Relaxed structures from a DFT study of interstitial H near the interface of HfO2 on Ga-terminated GaAs(001)

They can include metastable forms and reference structures, such as a clean host or a free molecule. Learned potentials proposed many of the starting structures, and made any amorphous part.

A periodic cell (As40Ga48H3Hf38O87, charge -1), relaxed in HSE06:
216
Lattice="11.3358 0 0 0 11.3358 0 0.2078 -0.655 27.7449" pbc="T T T"
Ga 8.222 0.407 0.199
Ga 5.828 2.711 0.386
Ga 11.088 3.043 0.423
Ga 2.526 5.659 0.426
Ga 0.252 8.186 0.501
Ga 5.14 9.366 0.532
Ga 3.142 10.787 0.557
Ga 8.65 5.531 0.706
As 4.278 7.082 1.556
As 4.223 1.407 1.705
As 7.18 10.021 1.746
As 9.851 1.435 1.77
As 1.332 4.191 1.898
As 7.042 4.211 1.899
As 1.348 9.853 1.88
As 9.994 7.08 1.976
Ga 5.599 5.732 3.133
Ga 2.87 8.374 3.145
Ga 11.27 0.002 3.187
Ga 5.73 0.06 3.183
Ga 2.87 2.803 3.198
Ga 8.512 8.572 3.233
Ga 8.506 2.821 3.268
Ga 0.032 5.646 3.371
As 4.276 9.886 4.54
As 1.434 1.365 4.59
As 4.273 4.258 4.613
As 7.078 7.081 4.584
As 7.11 1.417 4.688
As 9.918 4.212 4.704
As 1.496 7.062 4.702
As 9.938 9.932 4.678
Ga 2.86 -0.067 5.995
Ga 11.378 2.771 6.04
Ga 5.699 2.855 6.048
Ga 8.483 5.661 6.043
Ga 5.675 8.496 5.999
Ga 8.519 -0.012 6.087
Ga 2.89 5.631 6.085
Ga 0.05 8.496 6.056
As 4.295 1.369 7.404
As 1.466 4.181 7.446
As 9.946 7.058 7.434
As 7.098 9.878 7.445
As 9.976 1.377 7.495
As 7.118 4.235 7.513
As 4.313 7.064 7.482
As 1.469 9.884 7.498
Ga 5.704 -0.029 8.848
Ga 2.919 2.783 8.832
Ga 11.367 5.604 8.81
Ga 8.522 8.464 8.84
Ga 11.379 -0.046 8.923
Ga 8.565 2.791 8.906
Ga 5.715 5.661 8.927
Ga 2.888 8.453 8.913
As 7.143 1.335 10.295
As 1.547 1.377 10.267
As 4.305 4.185 10.296
As 9.998 4.226 10.302
As 1.462 6.946 10.252
As 7.152 7.085 10.327
As 4.344 9.885 10.303
As 9.9 9.857 10.288
Ga 0.181 2.831 11.643
Ga 11.319 8.351 11.578
Ga 2.953 -0.023 11.711
Ga 5.751 2.771 11.69
Ga 2.865 5.551 11.739
Ga 8.581 5.658 11.704
Ga 8.456 -0.135 11.79
Ga 5.753 8.507 11.769
As 10.078 1.369 12.906
As 1.497 9.725 12.852
As 7.163 4.248 13.108
As 4.318 7.024 13.055
As 4.39 1.389 13.177
As 9.953 7.03 13.174
As 1.512 4.126 13.257
As 7.057 9.827 13.378
Ga 11.182 10.913 14.074
Ga 8.594 2.671 14.253
Ga 2.761 8.311 14.399
Ga 5.561 5.502 14.472
Ga 0.267 5.838 14.497
Ga 3.259 2.982 14.645
Ga 5.998 0.338 14.731
Ga 8.709 8.509 14.711
O 7.562 1.322 14.916
O 9.864 9.934 14.948
O 1.63 6.984 15.066
O 4.281 4.394 15.299
H 3.321 9.298 15.463
O 0.626 -0.146 15.732
O 9.083 2.973 16.036
O 3.148 1.951 16.124
O 5.958 6.072 16.18
O 11.159 5.389 16.263
O 8.236 7.79 16.381
O 10.895 8.052 16.495
O 5.884 0.755 16.552
O 5.478 9.057 16.826
Hf 10.549 10.137 16.944
Hf 1.744 0.863 17.043
Hf 7.898 1.434 17.007
Hf 1.4 6.938 17.134
O 3.457 7.212 17.115
O 8.841 -0.216 17.177
O 0.818 2.693 17.172
O 3.428 -0.262 17.325
Hf 10.469 3.772 17.295
Hf 4.255 5.222 17.256
Hf 6.439 7.554 17.492
O 2.235 5.094 17.647
O 1.669 8.944 17.724
Hf 9.736 7.301 17.917
Hf 3.756 9.183 17.86
Hf 4.642 1.373 18.053
O 11.463 0.201 18.197
O 4.119 3.438 18.244
O 9.29 5.274 18.301
O 9.268 2.268 18.534
O 6.655 1.99 18.602
O 5.362 6.096 18.678
O 10.332 9.124 18.735
Hf 2.026 3.52 18.897
O 0.214 6.893 18.88
O 7.937 7.794 18.931
O 2.54 1.505 19
O 11.313 3.868 19.186
O 5.074 8.499 19.348
O 4.965 0.137 19.554
Hf 0.927 8.949 19.642
Hf 10.647 1.041 19.849
O 2.574 7.282 19.956
O 2.796 10.027 19.983
Hf 9.629 4.644 20.19
Hf 7.73 2.048 20.306
O 8.884 0.357 20.417
Hf 4.527 6.73 20.529
O 2.316 4.511 20.613
O 0.283 10.678 20.654
O 7.733 4.037 20.828
Hf 4.938 9.945 20.85
Hf 7.963 8.017 20.881
O 0.867 1.795 21.037
O 9.788 2.675 21.03
Hf 2.447 0.438 21.066
O 5.018 4.741 21.126
O 9.234 6.464 21.154
O 6.478 6.77 21.344
Hf 1.42 6.313 21.386
O 11.14 5.009 21.518
O 0.528 8.146 21.464
O 6.812 9.641 21.469
O 9.315 9.356 21.614
O 6.89 1.125 21.841
O 3.595 2.179 21.763
O 4.408 8.286 21.964
O 4.162 -0.157 22.219
Hf 8.2 -0.406 22.324
O 3.167 6.221 22.332
Hf 11.349 3.065 22.42
Hf 3.533 4.128 22.352
Hf 6.645 4.916 22.374
Hf 11.149 9.773 22.595
O 1.714 10.664 22.701
O 10.049 0.183 23.075
Hf 10.025 6.175 23.139
O 1.698 3.824 23.197
Hf 4.718 1.407 23.411
O 0.695 6.316 23.444
O 9.94 4.088 23.489
O 7.925 6.048 23.453
O 6.307 3.045 23.575
O 5.144 5.42 23.696
O 10.211 8.203 23.694
Hf 4.139 7.493 23.854
O 0.367 1.974 24.079
O 3.848 3.217 24.233
O 8.12 10.052 24.175
O 2.246 8.23 24.517
O 4.351 9.588 24.467
O 6.131 0.538 24.597
O 3.037 0.955 24.577
O 6.053 7.737 24.571
Hf 2.469 10.292 24.572
O 0.235 10.206 24.729
Hf 10.609 0.643 25.126
Hf 1.942 2.883 25.103
Hf 6.325 9.694 25.058
O 9.172 2.015 25.242
O 9.771 6.05 25.245
O 3.24 6.056 25.212
Hf 7.159 2.267 25.316
Hf 1.291 6.543 25.372
Hf 9.934 4.049 25.521
Hf 7.482 6.352 25.464
Hf 9.817 8.87 25.528
O 7.879 4.208 25.568
O 0.669 4.455 25.568
Hf 4.679 4.591 25.619
O 8.147 8.112 26.145
O 0.597 1.644 26.539
O 5.632 2.9 26.506
O 5.878 5.836 26.495
O 11.336 7.948 26.481
O 9.613 10.692 26.516
O 3.076 3.854 26.705
O 2.409 10.65 26.7
H 1.852 0.09 26.879
O 6.072 9.77 26.926
O 7.385 1.117 27.23
H 8.248 5.903 27.426
O 1.649 6.326 27.485
O 10.053 3.688 27.576

A periodic cell (As80Ga96H5Hf76O174, charge +1), relaxed in HSE06:
431
Lattice="11.3358 11.3358 0 -11.3358 11.3358 0 0.2078 -0.655 27.7449" pbc="T T T"
Ga -5.81 8.33 0.238
Ga 3.403 10.835 0.245
Ga -7.964 10.873 0.211
Ga -3.005 11.685 0.212
Ga 8.322 11.712 0.24
Ga 5.515 8.289 0.251
Ga -0.26 3.063 0.365
Ga 2.52 5.542 0.44
Ga -5.4 13.997 0.415
Ga 5.933 14.035 0.443
Ga -0.234 14.371 0.364
Ga 2.533 16.889 0.457
Ga 0.409 8.144 0.565
Ga 0.417 19.496 0.577
Ga -2.638 5.582 0.764
Ga -2.609 16.887 0.751
As -4.129 9.781 1.53
As 7.196 9.777 1.523
As -1.385 1.385 1.749
As 1.675 9.823 1.744
As -6.973 12.623 1.657
As 4.355 12.633 1.656
As -1.392 12.712 1.74
As 4.216 6.867 1.753
As -9.651 9.826 1.761
As 4.222 18.234 1.75
As 1.358 4.072 1.893
As -4.168 4.16 1.947
As 1.36 15.412 1.897
As -4.163 15.475 1.916
As -1.2 7.041 2.01
As -1.201 18.369 2.001
Ga -5.521 11.177 3.074
Ga 5.814 11.172 3.072
Ga -11.201 11.251 3.081
Ga 0.126 11.262 3.082
Ga -5.631 5.613 3.227
Ga 2.934 8.343 3.241
Ga -2.741 8.53 3.169
Ga 8.592 8.52 3.162
Ga -8.401 14.001 3.153
Ga 2.927 14.01 3.163
Ga -5.62 16.923 3.217
Ga -2.734 2.725 3.293
Ga -2.739 14.056 3.289
Ga 2.922 19.684 3.251
Ga 0.115 5.553 3.393
Ga 0.109 16.89 3.397
As -4.16 7.043 4.575
As 7.173 7.033 4.566
As -6.961 9.812 4.571
As 4.373 9.811 4.565
As -1.281 9.885 4.58
As -9.828 12.624 4.582
As -4.171 12.596 4.602
As 1.506 12.624 4.584
As 7.162 12.597 4.596
As -7.014 15.461 4.596
As 4.32 15.469 4.598
As -1.288 21.217 4.574
As -1.349 4.137 4.717
As 1.55 6.986 4.719
As -1.352 15.468 4.714
As 1.546 18.316 4.726
Ga 0.111 2.7 6.046
Ga -2.791 5.597 6.045
Ga -5.571 8.419 6.026
Ga 0.084 8.431 6.042
Ga 5.764 8.413 6.018
Ga -8.408 11.203 6.005
Ga 2.927 11.2 6.004
Ga 8.616 11.245 6.031
Ga -2.716 11.251 6.037
Ga 0.109 14.037 6.049
Ga -5.572 14.052 6.009
Ga 5.763 14.053 6.003
Ga -2.792 16.93 6.044
Ga 0.078 19.766 6.04
Ga 2.963 5.545 6.08
Ga 2.956 16.878 6.088
As 1.52 4.122 7.443
As -1.347 7.005 7.431
As -4.151 9.829 7.428
As 7.181 9.825 7.423
As -6.992 12.639 7.411
As 4.345 12.637 7.403
As 1.519 15.454 7.449
As -1.352 18.34 7.432
As -1.316 1.314 7.473
As -4.183 4.148 7.465
As -6.966 6.99 7.47
As 4.37 6.993 7.469
As -9.832 9.82 7.475
As 1.507 9.822 7.477
As -1.312 12.651 7.481
As -4.181 15.486 7.47
Ga 2.964 2.729 8.841
Ga 0.076 5.551 8.808
Ga -2.768 8.408 8.848
Ga -5.572 11.245 8.843
Ga 5.761 11.242 8.838
Ga 2.969 14.058 8.839
Ga 0.073 16.888 8.809
Ga 0.079 -0.105 8.911
Ga -2.736 2.733 8.889
Ga -5.579 5.575 8.914
Ga 5.762 5.585 8.913
Ga -8.411 8.39 8.893
Ga 2.925 8.39 8.896
Ga 8.562 8.407 8.85
Ga 0.086 11.234 8.916
Ga -2.732 14.072 8.895
As 1.491 6.908 10.248
As 1.495 18.241 10.245
As 1.563 1.332 10.259
As 4.331 4.149 10.296
As -1.318 4.183 10.287
As -4.162 7.024 10.305
As 7.173 7.03 10.319
As -6.969 9.838 10.281
As -1.402 9.819 10.283
As 4.369 9.837 10.282
As 9.925 9.821 10.284
As -4.167 12.638 10.291
As 7.162 12.636 10.287
As 1.573 12.67 10.264
As -1.312 15.52 10.294
As 4.332 15.469 10.303
Ga 0.188 2.787 11.64
Ga 0.005 8.311 11.578
Ga 0.208 14.134 11.646
Ga 0.011 19.653 11.566
Ga 2.886 5.52 11.741
Ga -2.741 5.612 11.702
Ga -5.566 8.455 11.745
Ga -8.369 11.271 11.699
Ga 2.973 11.268 11.704
Ga -5.57 14.074 11.693
Ga 5.768 14.06 11.711
Ga 2.881 16.842 11.74
Ga -2.733 16.951 11.709
Ga 5.765 8.464 11.761
Ga -2.854 11.17 11.778
Ga 8.465 11.171 11.78
As -1.268 1.342 12.909
As -9.836 9.703 12.856
As 1.505 9.699 12.855
As -1.243 12.681 12.9
As -7.006 6.988 13.038
As -4.164 4.217 13.12
As 4.323 7.004 13.064
As -4.167 15.553 13.117
As -1.393 7.015 13.166
As -6.962 12.711 13.177
As 4.375 12.692 13.199
As -1.368 18.353 13.163
As 1.513 4.103 13.251
As -4.277 9.802 13.342
As 1.512 15.448 13.279
As 7.038 9.821 13.364
Ga -0.163 10.883 14.071
Ga 11.158 10.879 14.069
Ga -2.76 2.622 14.274
Ga -2.741 13.965 14.252
Ga 2.754 8.29 14.401
Ga 2.784 19.629 14.374
Ga 5.566 5.481 14.481
Ga 0.251 5.82 14.477
Ga 5.567 16.818 14.479
Ga 0.263 17.18 14.524
Ga 3.257 2.991 14.655
Ga -2.646 8.502 14.71
Ga 8.697 8.51 14.669
Ga -5.325 11.666 14.681
Ga 3.261 14.312 14.667
Ga 5.96 11.653 14.777
O -3.73 12.583 14.914
O -1.513 9.95 14.951
O 9.803 9.963 14.958
O 7.512 12.647 14.967
O 1.601 6.978 15.057
O 1.652 18.308 15.081
O 4.273 4.404 15.319
O 4.292 15.715 15.32
H -7.98 9.266 15.437
H 3.286 9.281 15.49
O -10.789 11.22 15.737
O 0.594 11.189 15.737
O -2.315 14.314 16.049
O -2.296 2.956 16.064
O -5.413 6.102 16.185
O 5.94 6.068 16.195
O 3.131 13.31 16.177
O -8.229 13.393 16.195
O -0.233 5.41 16.251
O 8.239 7.793 16.348
O -0.287 16.793 16.277
O -3.151 7.806 16.381
O -0.488 8.079 16.484
O -5.513 12.197 16.475
O -0.402 19.475 16.493
O 5.814 12.103 16.606
O -5.844 9.143 16.841
O 5.446 9.062 16.835
Hf -0.849 10.166 16.944
Hf 10.469 10.192 16.956
Hf 1.671 12.237 17.038
Hf -9.688 12.256 17.027
Hf -3.504 12.783 17.02
Hf 1.333 6.956 17.118
O 3.399 7.219 17.125
O -8.014 11.137 17.15
Hf 7.815 12.788 17.054
O 0.758 14.093 17.125
Hf 1.441 18.391 17.135
O 0.756 2.757 17.16
O -2.556 11.146 17.202
O 8.748 11.141 17.227
O 3.505 18.619 17.194
Hf -0.94 3.817 17.291
Hf 4.215 5.245 17.27
Hf -0.947 15.152 17.282
Hf 4.233 16.61 17.254
O 3.354 11.101 17.393
Hf -4.965 7.587 17.505
Hf 6.443 7.564 17.456
O 2.186 5.112 17.634
O 2.2 16.498 17.589
O 1.608 8.949 17.747
Hf 3.692 9.177 17.835
O 1.713 20.343 17.805
Hf -1.659 7.328 17.899
Hf -7.529 9.366 17.897
Hf -1.581 18.647 17.866
Hf -6.787 12.72 17.953
Hf 4.536 12.773 18.076
O 0.031 0.284 18.198
O 0.048 11.599 18.189
O -2.09 5.301 18.303
O -7.253 14.818 18.29
O 4.055 14.818 18.261
O -2.082 16.643 18.314
O -2.182 2.338 18.593
O -4.789 13.28 18.649
O -2.172 13.666 18.573
O -5.992 6.049 18.726
O 5.316 6.15 18.705
O -1.078 9.142 18.724
O 6.551 13.299 18.679
O -1.039 20.482 18.738
Hf 1.947 14.941 18.824
O 0.224 18.284 18.85
Hf 1.977 3.536 18.864
O 0.168 6.922 18.865
O -3.457 7.799 18.916
O 7.93 7.792 18.886
O -8.847 12.854 18.963
O 2.407 12.928 18.98
O -0.083 3.852 19.201
O -6.442 11.131 19.155
O -0.071 15.224 19.183
O -6.303 8.443 19.37
O 4.976 8.576 19.37
Hf 0.839 8.96 19.655
Hf 0.874 20.297 19.67
O 4.607 11.699 19.778
Hf -0.755 1.146 19.852
Hf -0.731 12.421 19.869
O 2.554 7.314 20.044
O 2.685 10.031 20.008
O -8.628 10.067 20.061
O 2.542 18.652 20.076
Hf -1.716 4.712 20.193
Hf -1.713 16.039 20.198
Hf -3.672 13.449 20.302
Hf 7.647 13.469 20.347
Hf -6.816 6.75 20.539
O -2.517 11.786 20.457
O 8.817 11.805 20.455
O 2.273 4.583 20.586
Hf 4.524 6.786 20.553
O 0.098 10.677 20.63
O 2.295 15.916 20.582
O 0.209 22.08 20.675
Hf 7.942 8.062 20.825
Hf -6.475 9.976 20.807
O -3.619 4.124 20.857
Hf -3.427 8.057 20.859
Hf 4.851 10.002 20.872
O -3.613 15.44 20.851
O 0.795 1.884 21.044
Hf 2.505 11.868 20.967
O -1.607 2.758 21.1
O -2.088 6.539 21.102
Hf -9.047 11.765 21.147
O 0.832 13.147 21.08
O -1.571 14.077 21.074
O -2.077 17.869 21.108
O 6.78 9.729 21.227
O 5.041 4.79 21.292
O -4.575 9.701 21.314
O 5.059 16.1 21.315
O -4.895 6.813 21.377
O 6.459 6.835 21.351
O -0.185 5.108 21.535
Hf 1.46 6.391 21.483
O 0.439 8.162 21.505
O -0.175 16.426 21.537
Hf 1.458 17.725 21.509
O 0.452 19.508 21.525
O 9.248 9.391 21.637
O -2.112 9.381 21.666
O -7.836 13.526 21.704
O 3.615 13.519 21.723
O -4.606 12.498 21.819
O 6.738 12.506 21.878
O -6.956 8.342 21.968
O 4.392 8.36 22.001
O -7.199 11.269 22.131
Hf 3.411 4.075 22.223
Hf 3.426 15.412 22.231
Hf -3.274 10.954 22.293
Hf 8.08 10.954 22.279
Hf -0.059 3.153 22.442
Hf -4.634 4.993 22.444
O 3.243 6.227 22.423
O 4.104 11.178 22.359
Hf -0.039 14.458 22.429
Hf -4.647 16.31 22.425
O 3.241 17.545 22.443
Hf -0.254 9.875 22.585
O 1.638 10.764 22.594
Hf -0.263 21.19 22.632
O -9.722 10.747 22.76
Hf -1.284 6.344 23.082
Hf -1.293 17.651 23.093
O 1.655 3.897 23.22
O -1.431 11.515 23.176
O 9.895 11.507 23.18
O 1.667 15.217 23.209
O -3.339 6.298 23.354
Hf -6.612 12.808 23.369
Hf 4.792 12.823 23.394
O -3.348 17.585 23.352
O -1.41 4.275 23.541
O 0.704 6.437 23.518
O -1.403 15.579 23.529
O 0.694 17.764 23.535
O -4.959 14.408 23.565
O 6.391 14.414 23.6
O -1.177 8.349 23.745
O -1.218 19.659 23.744
Hf -7.166 7.648 23.866
Hf 4.192 7.612 23.89
O 0.338 1.992 24.014
O 5.569 5.642 24.05
O -5.745 5.656 24.068
O 7.645 10.238 24.068
O -3.676 10.278 24.116
O 0.321 13.374 24.072
O 3.921 3.413 24.187
O 3.933 14.758 24.2
O -6.98 9.788 24.42
Hf 2.499 10.436 24.394
O 2.331 8.326 24.508
O 4.399 9.726 24.51
O -8.345 12.452 24.486
O 2.994 12.467 24.518
O -5.299 8.018 24.613
O 6.075 7.979 24.599
O 2.316 19.637 24.554
O 0.302 10.292 24.719
Hf -8.913 10.395 24.703
O -5.438 12.066 24.827
O 0.174 21.568 24.787
O 5.936 12.061 24.865
Hf -0.765 0.724 25.143
Hf 1.934 2.924 25.07
Hf -0.748 12.026 25.116
Hf 1.958 14.28 25.076
O 3.363 6.138 25.243
O 3.36 17.468 25.235
O -2.17 2.18 25.309
O -1.68 6.313 25.289
Hf -3.926 6.543 25.307
Hf 6.22 9.833 25.322
Hf -5.187 9.893 25.305
O -2.168 13.484 25.321
Hf -4.182 13.692 25.312
O -1.69 17.608 25.283
Hf -3.907 17.856 25.309
Hf 1.417 6.595 25.4
Hf 7.159 13.712 25.352
Hf 1.413 17.909 25.422
O -3.546 4.417 25.529
Hf -1.46 15.572 25.546
O -3.551 15.719 25.511
Hf -1.452 4.274 25.565
O 0.636 4.589 25.572
Hf -1.432 8.768 25.636
O 0.638 15.892 25.584
Hf -1.414 20.142 25.638
Hf 4.768 4.685 25.685
Hf 4.772 16.048 25.699
O 8.012 8.357 26.135
O -3.313 8.335 26.153
O 0.532 1.807 26.45
O 0.126 7.939 26.549
O -1.701 10.655 26.459
O 9.574 10.688 26.463
O 0.649 13.003 26.508
O 3.115 3.875 26.648
O -8.84 10.644 26.616
O 2.518 10.726 26.562
O -5.579 14.391 26.63
O 0.099 19.252 26.559
O -5.468 6.243 26.711
O 5.878 6.221 26.705
O 5.754 14.422 26.658
O 3.119 15.219 26.661
H 1.938 11.471 26.796
O 5.039 9.234 27.201
O -6.245 9.279 27.181
O -4.02 12.225 27.186
O 7.329 12.282 27.227
H -3.088 5.929 27.493
O 1.785 6.305 27.506
H -3.056 17.224 27.463
O 1.779 17.637 27.518
O -1.285 3.746 27.571
O -1.258 15.041 27.553
